DFT results

* perovskite SrTiO3:Ba,Zr (2 Ba_Sr + 2 Zr_Ti per 8 f.u.), single SQS, fully relaxed, space group Cc, pseudocubic a ≤ b ≤ c: r2SCAN+rVV10 (remark: this method missed its lab check; the cell is polar, so this may be a frozen ferroelectric's response; omits the quantum motion that keeps real SrTiO3 non-polar) wavenumber of the soft transverse optical phonon polarised along a 185 cm-1, soft-mode frequency along the b axis 185 cm-1, soft-mode wavenumber along c 155 cm-1, a-axis soft-mode contribution normalized to the a-axis ionic dielectric constant 0.15, fractional soft-mode contribution to ε_ion along b 0.15, fractional soft-mode contribution to ε_ion along c 0.10
* In/Mo co-substituted rutile TiO2 (2 In and 1 Mo per 16 f.u., each replacing one Ti), lowest-energy configuration found, relaxed to zero stress, space group P1, parent rutile axes with a ≤ b: DFT (LDA) (remark: the same calculation in r2SCAN+rVV10 missed its lab check; the rutile cell can't hold a distortion that may lower it; undoped rutile TiO2 comes out much too soft) wavenumber of the soft transverse optical phonon polarised along a 140 cm-1, soft-mode frequency along the b axis 128 cm-1, soft-mode wavenumber along c 77 cm-1, a-axis soft-mode contribution normalized to the a-axis ionic dielectric constant 0.22, fractional soft-mode contribution to ε_ion along b 0.18, fractional soft-mode contribution to ε_ion along c 0.33
* perovskite CaTiO3:La,Sc (1 La_Ca + 1 Sc_Ti per 8 f.u.), single quasirandom supercell with P1 symmetry at zero stress, pseudocubic axes a, b, c from shortest to longest: DFT (PBEsol) (remark: the same calculation in r2SCAN+rVV10 missed its lab check; the perovskite cell's tilts and polarity may come from its cation order; functionals disagree on how polar it is; the cell is polar, so this may be a frozen ferroelectric's response) wavenumber of the soft transverse optical phonon polarised along a 53 cm-1, soft-mode frequency along the b axis 53 cm-1, soft-mode wavenumber along c 103 cm-1, a-axis soft-mode contribution normalized to the a-axis ionic dielectric constant 0.56, fractional soft-mode contribution to ε_ion along b 0.12, fractional soft-mode contribution to ε_ion along c 0.23